Calculated properties

Task: estimate the PBE0-D3(BJ)//ωB97X-D3(BJ) result for the reactant complex of the gas-phase protolysis Mo(NH2)2Cl3 + NH3 → Mo(NH2)3Cl2 + HCl (doublet) (remark: not checked against measurements).
Answer: 298 K enthalpy referenced to the isolated reactants -85.0 kJ/mol

Task: estimate the rev-vdW-DF2//r2SCAN+rVV10 result for the etch step (*As)2(*AsF)GaF → the surface without it + GaF(g) (GaF leaving; once the site has reacted with 1 F2) on unpassivated GaAs(110) surface (cell area 1.35 nm²) (remark: not checked against measurements; a spin crossing wasn't calculated; it's only for a move to another site; the saddle may be that of another motion).
Answer: overall barrier height (greatest energy of any state above any preceding one, desorption steps included) 2.12 eV

Q: What does r2SCAN on HSE06 geometries give for Ge on Zr's site next to Mg on Zr's site in monoclinic ZrO2 in P21/c (charge -1, spin 1/2, about C1 symmetry, nucleus: Zr with 7 O at 2.05 to 2.31 Å, 3.64 Å from the atom with the most spin) (remark: this charge is never the stable one; the isotropic part lacks core polarization; in a test radical the isotropic part was over 25% off the all-electron value)?
A: The ⁹¹Zr dipolar hyperfine term T (A∥ = a_iso + 2T) is -1.08 MHz.

Q: What does DFT (r2SCAN) give for an O atom (bonded to 2 Ga and 1 Zn; 3.05 Å from the defect) at an O vacancy holding one H (charge -1; as H on metal; the missing O was bonded to 1 In, 1 Ga and 2 Zn; nearest metals Zn at 1.9 Å, Zn at 2.0 Å, Ga at 2.0 Å, In at 2.2 Å and Zn at 2.8 Å) in amorphous InGaZnO_x (In/Ga/Zn molar ratio 1/3/6) (remark: such values missed their lab check; a learned potential made the glass; it may ionize in a larger cell; metals trap two of the electrons, and in HSE06 such forms are almost never as stable as charge +1)?
A: The C_Q(¹⁷O) is 5.35 MHz and the quadrupolar asymmetry parameter ηQ is 0.74.

Task: estimate the LAK on r2SCAN geometries result for an O atom (bonded to 1 In and 2 Ga; 3.52 Å from the defect) at an O vacancy holding one H (charge -1; as H on metal; the missing O was bonded to 3 Ga; nearest metals Ga at 2.0 Å, Ga at 2.0 Å, Ga at 2.6 Å, In at 3.2 Å and Ga at 3.3 Å) in a-InGaO (In:Ga = 1:2) (remark: such values missed their lab check; a learned potential made the glass; metals trap two of the electrons, and in HSE06 such forms are almost never as stable as charge +1).
Answer: C_Q(¹⁷O) 5.68 MHz

Task: estimate the r2SCAN+rVV10 with HSE06 band edges result for vanadium (V, which isn't a vacancy) on Bi's site in BiSbTe3 in P2/m (an ordered alloy, in the growth that favours it most, with chemical potentials relative to the elements of -1.22 eV for V and -0.34 eV for Bi) (remark: an unsure finite-size correction; not checked against measurements).
Answer: formation energy in the +2 charge state with the Fermi level at the valence band maximum 1.15 eV, formation energy in the 0 charge state with the Fermi level at the valence band maximum 0.57 eV, formation energy in the -1 charge state with the Fermi level at the valence band maximum 0.67 eV and defect formation energy with EF halfway between the VBM and CBM 0.37 eV

Q: What does LC-ωPBE-D3(BJ)/SMD//B3LYP-D4 with no outer waters give for the aqueous conversion of [Ce(C6H6O7)(H2O)6]⁺ (capped square antiprismatic, doublet, ligand bound by 1 alcohol OH and 2 carboxyl O, protonated at carboxyl O and coordinated alcohol O) to [Ce(C6H6O7)(H2O)5]⁺ (dodecahedral, doublet, ligand bound by 1 alcohol OH and 2 carboxyl O, protonated at carboxyl O and coordinated alcohol O) (balanced by liquid water; ligand, in any protonation state: citrate) (remark: not checked against measurements)?
A: The change in standard Gibbs free energy at 25 °C is -6.8 kJ/mol.

Task: estimate the optB86b-vdW on r2SCAN geometries result for vacancy-mediated Y diffusion in Ti₂N in P4₂/mnm, tetragonal (occupying the Ti lattice site, associated with a missing Ti atom) (remark: the same calculation in r2SCAN missed its lab check).
Answer: diffusion activation energy at constant vacancy concentration 1.97 eV

Q: What does ωB97M-V/SMD//B3LYP-D4 give for acid hydrolysis of the Hf–N bond by aqueous H₃O⁺ in the Hf(OH)₃-NHHf(OH)₃ cluster model of an oxidized hafnium nitride surface (hydrolytic pathway, 1 M etchant, 3 added explicit waters) (remark: this method missed its lab check; the change with temperature is unreliable; the vibrations don't confirm a saddle; the metal has fewer neighbors than in many solids, so may react far more easily than its film; the metal may hold too few waters; ωB97M-V's barriers on metals are below measured ones; forms with a further bridge, which can be much lower, were left out)?
A: The Δ‡G at 80 °C (greatest increase from the reactants or any preceding local minimum) is 54.8 kJ/mol, the per-bond log10 TST rate (rate in s⁻¹) for 1 M etchant at T = 80 °C is 4.8, the Δ‡G at 160 °C (greatest increase from the reactants or any preceding local minimum) is 54.7 kJ/mol and the per-bond log10 TST rate (rate in s⁻¹) for 1 M etchant at T = 160 °C is 6.4.

Task: estimate the DFT (r2SCAN) result for strontium- and germanium-codoped wurtzite AlN, with 25% and 25% of cation sites occupied, respectively (stress-free, Al₂₄Sr₁₂Ge₁₂N₄₈ SQS supercell, one configuration, monodomain) (remark: not checked against measurements).
Answer: piezoelectric modulus e33 0.62 C m⁻², piezoelectric modulus e31 -0.32 C m⁻², piezoelectric modulus e15 -0.22 C m⁻² and effective e31 of a clamped film -0.54 C m⁻²

Q: What does r2SCAN with semicore states give for an O atom (bonded to 4 In at 2.15 to 2.29 Å) in amorphous InGaZnO_x (In/Ga/Zn molar ratio 10/1/1) (pristine structure from quench run 5) (remark: such values missed their lab check; a learned potential made the glass)?
A: The C_Q(¹⁷O) is -2.61 MHz.

Task: estimate the rev-vdW-DF2 result for an ordered monolayer of the carboxylic acid C8H8O2 (R-COOH → RCOO* + H*, R = benzyl, H* on a surface anion) on clean anatase TiO₂(101) surface (remark: not checked against measurements; a small difference, which magnifies errors).
Answer: ΔE per added molecule (2.58 → 3.45 molecules/nm², ΔE < 0 favorable) -1.6 eV and ΔE per added molecule (3.45 → 5.17 molecules/nm², ΔE < 0 favorable) -0.7 eV

Task: estimate the HSE06-D3(BJ)//r2SCAN+rVV10 with a ωB97M-V cluster correction result for the etch step (*Ge)(*Si)(*SiH)GeH + HF(g) → (*Ge)(*SiH)GeHF + *SiH (HF breaking the Ge-Si back bond) on Si0.5Ge0.5(100)-(2×1), with one H on each dimer atom (at the Ge that starts bonded to H at 1.54, Si at 2.40, Si at 2.46 and Ge at 2.44 Å, whose 2.40 Å bond breaks, 1.22 nm² cell) (remark: r2SCAN+rVV10 missed its lab check on barriers; one random arrangement of the alloy).
Answer: intrinsic activation barrier (referenced to the adsorbed reactants) 2.07 eV, transition-state energy minus the sum of the isolated reactant energies 1.88 eV, reverse barrier 1.62 eV and overall reaction barrier, taken as the greatest climb from any state to one after it 2.07 eV

Task: estimate the binary-encounter-Bethe (BEB) theory on G0W0 levels//ωB97X-D3(BJ) result for gaseous P(tBu) (name: (tert-butyl)phosphorus) (remark: not checked against measurements).
Answer: total electron ionization cross section at 10 eV 0.261 Å², total electron ionization cross section at 12 eV 0.983 Å², total electron ionization cross section at 15 eV 2.67 Å², total electron ionization cross section at 20 eV 6.33 Å², total electron ionization cross section at 30 eV 11.4 Å² and total electron ionization cross section at 50 eV 15.2 Å²

Q: What does PBEsol on HSE06 geometries give for the Hf-S pair (Hf_Al–S_N) in wurtzite AlN in P6₃mc, hexagonal (charge +1, spin 1/2, about Cs symmetry, nucleus: Al with 3 N at 1.85 to 1.86 Å and 1 S at 2.21 Å, 3.83 Å from the atom with the most spin)?
A: The e²qQ/h of ²⁷Al is 10.8 MHz and the net unpaired spin inside the atomic Voronoi polyhedron is 0.025 electrons.

Task: estimate the DD-r2SCAN + one-dimensional multiphonon theory with HSE06 coupling result for Cl substituting for Te (Cl_Te) in zinc-blende ZnTe (net magnetization 1 μB (q = 0), 0 μB (q = -1)) (remark: one charge is never the lowest (negative U); one vibration describes it poorly; such values missed their lab check badly, and real capture can be far faster).
Answer: electron capture cross-section σn at room temperature via direct multiphonon emission, defect charge q = 0 before capture 1.6e-16 cm²

Q: What does r2SCAN molecular dynamics give for the recoil ejection of Mg from the surface of clean MgO(100) after replacing O with 2 F at 11.4 nm⁻² (Mg recoil perpendicular to and away from the surface, site 0.45 Å below the outermost atom, 5 Mg–F surface bonds, cell area 1.41 nm², 0 K) (remark: not checked against measurements; from the kinematics of one elastic head-on hit from behind, so not a sputtering threshold)?
A: The incident He ion energy Ei at which T_max reaches the recoil threshold is 31.9 eV, the incident Ne ion energy Ei at which T_max reaches the recoil threshold is 15.6 eV, the incident Ar ion energy Ei at which T_max reaches the recoil threshold is 16.5 eV, the incident Kr ion energy Ei at which T_max reaches the recoil threshold is 22.2 eV, the incident Xe ion energy Ei at which T_max reaches the recoil threshold is 29.4 eV and the lowest primary electron energy able to impart the threshold recoil is 150 keV.

Task: estimate the r2SCAN+rVV10//rev-vdW-DF2 result for the reaction AlH3(N(CH3)3)* → AlH3* + N(CH3)3* on Al/Ir-terminated IrAl(110) precovered with 6.8 Cl per nm² (1.02 nm² cell) (remark: the same calculation in rev-vdW-DF2 missed its lab check on clean surfaces' barriers; it may split as it lands).
Answer: intrinsic activation energy of the surface step, from the adsorbed reactant 1.08 eV

Task: estimate the r2SCAN+rVV10 result for an SnS-type monolayer of SiGeS₂ (Si and S above, Ge and S below) (P1 structure, lowest found in a 2×2 supercell, polar-phase lattice parameters) (remark: not checked against measurements; only roughly relaxed, and may have returned to the polar or another known form).
Answer: magnitude of the vacuum-level difference across it 0.56 V and separation of the two outermost atomic planes 3.33 Å

Task: estimate the DFT (r2SCAN) result for the N-H pair (N_O–Hᵢ) in rhombohedral LaAlO₃ in R3̄c, rhombohedral (defect charge 0, C1 point symmetry).
Answer: H···O distance from the defect H atom to the nearest acceptor it points toward 2.02 Å, bond length r(N–H) in the defect centre 1.005 Å and net integrated spin magnetization 0 μB

Q: What does r2SCAN+rVV10 give for the etch step *GaCl + *N + HF(g) + H2O(g) → *GaCl-F + *N-H + H2O(g), where F is shared with Ga and Ga (HF splitting its H-F bond over GaCl and N, with H2O as the proton's relay) on 3/4-ML Cl-covered GaN(0001) (ML = one Cl per top Ga) (N site, starting N-Ga bonds (Å): 1.93, 1.94, 1.95, 1.98, cell 1.05 nm²) (remark: other bonds change too; the polar slab has an unscreened field; the product isn't quite the equation's)?
A: The zero-point vibrational energy correction to the overall reaction energy, separated reactants to separated products is 0.11 eV.

Task: estimate the RPBE//rev-vdW-DF2 result for the reaction WO2Cl2(g) + H2O(g) → W(s) + 3/2 O2(g) + 2 HCl(g) (remark: this method missed its lab check, putting depositions too far uphill).
Answer: electronic energy of reaction 8.07 eV, reaction Gibbs energy at 200 °C with all gaseous species at partial pressures of 1 bar 6.99 eV, reaction Gibbs energy at 300 °C with all gaseous species at partial pressures of 1 bar 6.80 eV and reaction Gibbs energy at 400 °C with all gaseous species at partial pressures of 1 bar 6.61 eV

Task: estimate the transition-state theory on RPBE with r2SCAN+rVV10's prefactor result for a single Mn adatom at a triangular-microfacet step edge (B step) on the (111) face of Ir (remark: the same calculation in r2SCAN+rVV10 missed its lab check on barriers).
Answer: per-path rate constant for interlayer hopping down the step at 25 °C 980000 s⁻¹, per-path rate constant for interlayer hopping down the step at 100 °C 1.9e+07 s⁻¹, per-path rate constant for interlayer hopping down the step at 250 °C 5.6e+08 s⁻¹ and per-path rate constant for interlayer hopping down the step at 400 °C 3.7e+09 s⁻¹

Q: What does RPBE//r2SCAN+rVV10 give for the reaction O-GaEt2* + H2O2 → O-GaEt(OEt)* + H2O (oxidant's insertion; following O-H* + GaEt3 → O-GaEt2* + C2H6; the grafted Ga is bonded to one O and one OH of the surface) on α-cristobalite SiO2(101) with 4.9 single silanols per nm² (1.63 nm² cell) (remark: not checked against measurements; a higher saddle may lie on the way; the saddle covers only a later part of the step)?
A: The E_act, referenced to the start of the path is 0.58 eV, the energy of the activated complex with the isolated reactants taken as zero is -3.14 eV and the overall kinetic barrier (largest E_later − E_earlier over all pairs of states, counting desorption) is 0.58 eV.

Task: estimate the HSE06 on r2SCAN geometries result for an O atom (bonded to 3 In and 1 Zn; 3.79 Å from the defect) at interstitial H (charge -1; as H on metal; nearest metals In at 1.8 Å, In at 2.0 Å, Zn at 2.5 Å, Zn at 2.7 Å and In at 2.9 Å) in amorphous InGaZnO_x (In/Ga/Zn molar ratio 5/1/3) (remark: such values missed their lab check; a learned potential made the glass; usually not the lowest form at this charge).
Answer: C_Q(¹⁷O) 2.66 MHz

Q: What does r2SCAN+rVV10 give for one Kr atom in non-crystalline La₂Si₂O₇ (one amorphous cell, at the diffusion path's bottleneck, nearest atom 1.67 Å from its center in the gas-free matrix, minimum penetrant–matrix distance Kr–O 2.85 Å) (remark: a learned potential made the glass; bonds of the glass change; a lower path may be missing; the top is approximate, as no saddle converged)?
A: The jump length across the barrier is 1.0 Å, the maximum displacement of any glass atom between the initial and final states of the hop is 1.6 Å, the single-hop migration barrier from the shallower site (coarser settings) is 0.32 eV and the hopping barrier for that one jump from its deeper minimum, using coarser settings is 0.36 eV.

Q: What does r2SCAN ΔSCF on r2SCAN+rVV10 geometries give for a surface Pt atom (bonded to H and 9 Pt; level with the adsorbate-free surface's top heavy atom; one of 4 alike) beside reacted SiH2Cl2 (split into Cl2Si (on Pt) and 2 × H (on Pt)) on adsorbate-free Pt(111) (θ = 0.94 nm⁻²) (remark: its lab check passed, but had no case like this; other products may be lower)?
A: The binding energy of the Pt 4f7/2 photoemission line (zero at the Fermi level, calibrated using one measured line) is 70.88 eV, the ΔBE(Pt 4f7/2) vs. the substrate peak is -0.18 eV, the initial-state term of ΔEB(Pt 4f7/2) relative to the substrate line is -0.39 eV and the screening component of the substrate-referenced platinum 4f7/2 binding-energy shift is 0.21 eV.

Task: estimate the B3LYP-D4/C-PCM result for the second transition state for hydrolysis of the Si–Ge bond in the SiGe cluster model SiH₂(GeH₃)-GeH₃ in water (4 further explicit waters, in pure water, direct path with no adduct; at this point: 2 H transfers).
Answer: Si-Ge bond distance (bond to the leaving group) 4.185 Å and imaginary frequency (absolute value) 1187 cm⁻¹

Task: estimate the G0W0 from r2SCAN + r2SCAN relaxation energies result for Nb substituting for Zn (Nb_Zn) in sphalerite (ZnS) (remark: less sure for a partly filled d or f shell; an unsure finite-size correction; the host's gap may be too narrow; not converged with the cell's size; not checked against measurements).
Answer: E(3+/2+) - E_VBM 0.61 eV

Q: What does r2SCAN on HSE06 geometries give for the C-La pair (C_O–La_Hf) in monoclinic HfO₂ (S = 1/2 center of charge -2 and roughly C1 symmetry, on the O site coordinated by 4 Hf at 2.20 Å on average)?
A: The total spin-up minus spin-down population of the C atoms is 0.70 electrons, the total spin-up minus spin-down population of the Hf atoms is 0.05 electrons, the total spin-up minus spin-down population of the La atoms is 0.09 electrons and the total spin-up minus spin-down population of the O atoms is 0.16 electrons.

Task: estimate the DFT (r2SCAN) result for an O atom (bonded to 4 Zn; 2.77 Å from the defect) at an O vacancy holding one H (charge +1; as H on metal; the missing O was bonded to 4 Zn; nearest metals Zn at 1.9 Å, Zn at 2.0 Å, Zn at 2.0 Å, Zn at 2.4 Å and Zn at 3.1 Å) in a-GaZnO (Ga:Zn = 1:5) (remark: not checked against measurements; a learned potential made the glass; without the cell's charged background, about 0.2 eV higher per unit of positive charge; with the core hole its sign may differ).
Answer: O 1s binding energy shift in the initial-state approximation, relative to the O mean in the pristine film 0.06 eV and initial-state ΔBE(O 1s) vs. the same atom without the defect 0.20 eV

Q: What does r2SCAN+rVV10 give for one C atom on free-standing graphene with a divacancy whose 4 rim atoms are replaced by N and O in turn (where the atom lands)?
A: The out-of-plane distance from the sheet's midplane is 1.43 Å, the Bader net charge Q_C is 0.53 e, the m_C within the PAW augmentation sphere is 0.50 μB, the nearest-neighbor distance from guest C to sheet N is 1.31 Å, the maximum displacement d_max of any atom in the sheet is 0.64 Å and the M_tot (spin) is 2 μB.